DFT results

Formula & System & Functional & Remark & Conduction band minimum below the vacuum level [eV] \\
\hline
gallium monotelluride & 2D form, +1.5% uniaxial strain in its plane, at right angles to a shortest lattice vector & r²SCAN & - & 3.77 \\
GST-124 & 2D form & HSE06 & doubtful & 4.22 \\